interfacial Ni in the Mo(110)/N-TaN(0001) coincidence interface (N-terminated TaN, WC structure type), area per solute 1.05 nm², supercell with 15:14 surface cells, rotation angle 0.4°, in-plane strains in TaN of 1.4% and -0.7% by RPBE (remark: the same calculation in r2SCAN missed its lab check; an idealized interface, with no sites tried inside the TaN; the fracture surfaces are metastable) -> Rice-Wang change in the work of separation per solute atom (negative if embrittling) (solute on the Mo fracture surface) -0.84 eV
α-quartz silica (P3_221), point defect Ag(Si), charge +1, spin 1, about C1 symmetry, nucleus: O with 2 Si at 1.60 to 1.62 Å, 2.54 Å from the atom with the most spin by HSE (remark: a lower, rearranged state exists; may be spin-contaminated) -> net p spin on the atom (in its PAW sphere) 0.066 electrons
pseudomorphic Si0.75Ge0.25/Si(001), Si atom (bonded to 3 Si at 2.36 to 2.43 Å; 2.1 Å from the defect's centre; 7.5 Å into the Si from the other interface) at a Si vacancy (charge -2; 7.5 Å into the Si from the interface) in a stack by r2SCAN ΔSCF on HSE06 geometries (remark: atoms' shifts narrowly missed their lab check; one small model of the interface; the frozen core made Si's shifts 12% too large in test molecules) -> core-level Si 2p binding-energy shift (relative to the same atom without the defect) -0.93 eV
iridium interstitial in amorphous LaAlO3, in charge state +3, E_F = (E_VBM + E_CBM)/2, averaged over the most favourable site per cell by DD-PBE0 on r2SCAN geometries (remark: not checked against measurements; a learned potential made the glass) -> solution energy (against a free Ir atom) -3.14 eV
cubic aluminum phosphide, point defect I(P) by HSE -> distance from the I atom to its nearest neighbour, Al (charge +1) 2.75 Å, displacement of the I atom from the lattice site (charge +1) 0.14 Å, distance from the I atom to its nearest neighbour, Al (charge 0) 2.74 Å, displacement of the I atom from the lattice site (charge 0) 0.15 Å
beta-Si3N4 (0001) (clean surface), Al atom (in C4H10AlO; bonded to O and C, and to 3 N of the surface) of the adsorbed product of the step AlMe2(OiPr) → AlMe(OiPr)* + Me*, adsorbed at a surface density of 0.67 × 10¹⁴ per cm² by r2SCAN+rVV10 (remark: the surface is metastable, as it has a lower form; the product may have lower forms) -> bond length Al-O 1.91 Å, bond length Al-C 1.94 Å, shortest bond length Al-N (to the surface) 1.98 Å, longest bond length Al-N (to the surface) 2.30 Å, height above the adsorbate-free surface's top heavy atom 0.6 Å
pristine Mo(110), band of the symmetric stretch of H bonded to Mo and Si (mixed with the antisymmetric stretch of H bonded to Mo and Si; one mode per cell) at the reacting site after the step SiH3* → SiH2* + H* (earlier: SiH4 dissociates at its bond to H), cell area 1.1 nm² by rev-vdW-DF2 (remark: such values missed their lab check in r2SCAN+rVV10; the product may have lower forms) -> harmonic wavenumber 1518 cm-1
2D PbSnSSe sheet with the SnS prototype structure, Sn and S on the upper face and Pb and Se on the lower face, after relaxation of an initially polar structure by LDA (remark: not checked against measurements) -> effective charge of a metal atom over its polar displacement 4.7 e
pristine (001) facet of m-ZrO2, surface Zr atom (bonded to 5 O, and to S of the adsorbate; 0.8 Å below the adsorbate-free surface's top heavy atom) beside reacted EtSH (split into C2H5S (on Zr) and H (on O)), adsorbed at a surface density of 0.93 × 10¹⁴ per cm² by PBEsol ΔSCF on r2SCAN+rVV10 geometries (remark: its lab check passed, but had no case like this; the surface is metastable, as it has a lower form; other products may be lower; less sure for a transition metal in a compound) -> core-level Zr 3d5/2 binding-energy shift (relative to the substrate's own line) -0.20 eV
reaction Hf(CH3O)(MeCp)2(CH3)* + H* → Hf(CH3O)(MeCp)(CH3)* + MeCpH* on Si-terminated HfSi(210) (axes b < c < a), MeCpH: 1-methylcyclopentadiene by rev-vdW-DF2 (remark: this method missed its lab check; the path may rise further; only an estimate, as no saddle converged) -> activation barrier from the separately adsorbed reactants 1.65 eV
Ti(N(CH3)2)2Cl2 adsorbed on Si/Ti-terminated C54-TiSi2(131) (axes a < b < c) by rev-vdW-DF2 -> zero-point energy change on adsorption 0.06 eV, net Bader charge on the adsorbate -0.80 e, work function change on adsorption (one adsorbate per 1.11 nm²) 0.04 eV, highest harmonic wavenumber of the adsorbate 3028 cm-1
tetragonal SrTiO3 (I4/mcm), Mo on Ti's site, charge +1, spin 1/2, about C1 symmetry, nucleus: Ti with 6 O at 1.89 to 2.02 Å, 3.92 Å from the atom with the most spin by r2SCAN on HSE06 geometries (remark: some of the distortion may be the host's own) -> net spin on the atom (in its Voronoi cell) 0.043 electrons
amorphous HfO2 with a surface OH density of 6.7 nm⁻², C atom (in C7H12HfNO; bonded to H, 2 C and Hf; one of 5 alike) of the adsorbed product of the step O-Hf(C5H5)(NMe2)2* + H2O → O-Hf(C5H5)(NMe2)(OH)* + HNMe2 (earlier: HfCp(NMe2)3 binds at O-H and loses NMe2 as HNMe2), adsorbed at a surface density of 0.84 × 10¹⁴ per cm² by r2SCAN on r2SCAN+rVV10 geometries (remark: one small patch, and a learned potential made the glass; the product may have lower forms) -> Bader charge of C (ground state) -0.07 e, Bader charge of C (with the core hole, counting its charge) -1.29 e, adsorbate's gain of Bader electrons with the core hole (which overstates the charge transfer) 0.14, range of the initial-state C 1s shifts over the like atoms (highest less lowest) 0.09 eV
RhF on Zn-precovered Rh(111) (11.9 Zn/nm²), surface cell area 1.01 nm² by r2SCAN+rVV10//rev-vdW-DF2 (remark: the same calculation in rev-vdW-DF2 missed its lab check on clean surfaces; the slab's lower magnetic state isn't used) -> formation energy (against Rh(s), HF(g) and H2(g)) -0.70 eV, change in adsorption energy from the clean surface (positive if weaker) -1.72 eV
F migration along the coincidence-lattice interface of Cu(111) with Si-terminated 3C-SiC(111), 13:9 coincidence cell, rotation angle 13.9°, SiC strained by -1.4% and -1.4% by RPBE (remark: the same calculation in r2SCAN missed its lab check; an idealized interface) -> activation energy including any defect formation (along [-101]) 2.41 eV, activation energy including any defect formation (along [1-21]) 2.41 eV, activation energy in the easiest direction minus the bulk's 1.37 eV, activation energy in the easiest direction minus the bulk's, plus the segregation energy -0.88 eV
reaction dmap* + CH3CH2OH* → Hdmap* + CH3CH2O* on Ni(111), Hdmap: 1-dimethylamino-2-propanol, dmap: 1-dimethylamino-2-propoxide by rev-vdW-DF2 (remark: not checked against measurements) -> reaction energy (each species adsorbed separately) 0.21 eV
non-crystalline Ga-Zn oxide of metal composition Ga:Zn = 1:2, Zn atom (with a share of the trapped electrons; neighbours O at 1.96 and 2.01 Å; nearest metal Zn at 2.45 Å; 1.54 Å from the defect) at an O vacancy with one H 3.9 Å away (charge -1; as H on metal; the missing O was bonded to 1 Ga and 3 Zn; the metals nearest to the vacant site are Zn at 1.5 Å, Zn at 1.6 Å, Zn at 1.8 Å, Zn at 2.0 Å and Zn at 3.3 Å) by HSE06 ΔSCF on r2SCAN geometries (remark: not checked against measurements; a learned potential made the glass; metals trap two of the electrons, and in HSE06 such forms are almost never as stable as charge +1; without the cell's charged background, about 0.2 eV higher per unit of positive charge) -> core-level Zn 2p binding-energy shift (relative to its element's mean in the defect-free film) 0.46 eV
the reactant complex of the gas-phase abstraction NbH3Cp2 + NH2 → NbH2Cp2 + NH3, doublet by r2SCAN-D4//ωB97X-D3(BJ) (remark: not checked against measurements) -> enthalpy at 298 K relative to the separated reactants -13.4 kJ/mol
otherwise clean InSb(110) surface, reaction PH3(g) + Cl* → PH2* + HCl(g) (exchange with a surface group; the molecule's H atom bonds to the surface group's Cl atom, and the rest of the molecule stays on the surface) at a surface In atom, co-adsorbed H on an adjacent Sb, slab supercell with 1.80 nm² surface area per side by r2SCAN+rVV10 (remark: not checked against measurements; the barrier may be largely the molecule's release from another site; the saddle may be that of another motion) -> activation barrier (from the adsorbed state) 1.29 eV, transition-state energy (relative to the separated reactants) 0.45 eV, reverse barrier (from the adsorbed products) 0.04 eV, overall barrier (largest rise from any state to a later one, desorption included) 1.83 eV
cubic BAs (F-43m), interstitial Mo, neutral, 1e20 defects/cm³ by r2SCAN + T-matrix and Boltzmann transport (remark: this method missed its lab check) -> mean phonon-defect scattering rate (1.5 THz) 2.5 ns⁻¹, mean phonon-defect scattering rate (2 THz) 12 ns⁻¹, mean phonon-defect scattering rate (3 THz) 330 ns⁻¹, mean phonon-defect scattering rate (4 THz) 120 ns⁻¹, mean phonon-defect scattering rate (6 THz) 140 ns⁻¹, mean phonon-defect scattering rate (8 THz) 140 ns⁻¹
Ge(001) surface with a 2×1 surface unit cell and Cl termination, reaction Sn (second layer) + Ge (top layer) → Sn (top layer) + Ge (second layer) (direct exchange between the top two layers; the two bonded atoms swap places directly, with no adatom or vacancy to help), 2.56 nm² surface cell by RPBE//r2SCAN+rVV10 (remark: not checked against measurements) -> reaction energy -0.25 eV
gas-phase dissociative electron attachment e⁻ + Pd(NH2)(acac) → Pd(acac)⁻ + NH2, acac: acetylacetonato by PBE0-D3(BJ)//ωB97X-D3(BJ) (remark: not checked against measurements) -> thermochemical threshold energy at 0 K 1.46 eV
Si(001) with an overlayer of HfSiO4, O atom (bonded to 1 Si at 1.75 Å and 2 Hf at 2.09 to 2.17 Å; 1.9 Å from the defect's centre; 1.2 Å into the amorphous HfSiO4 from the interface) at an O vacancy (charge +2; 2.8 Å into the amorphous HfSiO4 from the interface) in a stack by HSE (remark: one small model of the interface) -> intrinsic-atomic-orbital (IAO) charge of O (ground state) -0.82 e
4H-silicon carbide, S(C)-N(i) complex, 4H polytype, charge 0, spin 1/2, on the hexagonal site of C, about C1 symmetry, nucleus: S with 1 N at 1.59 Å and 3 Si at 2.07 to 2.37 Å, part of the defect, 2.14 Å from the atom with the most spin by HSE (remark: this charge is never the stable one) -> quadrupole coupling eQVzz/h of ³³S -32.9 MHz, field-gradient asymmetry η 0.67, net spin on the atom (in its Voronoi cell) 0.022 electrons, net s spin on the atom (in its PAW sphere) 0.006 electrons, net p spin on the atom (in its PAW sphere) 0.010 electrons, net d spin on the atom (in its PAW sphere) 0.002 electrons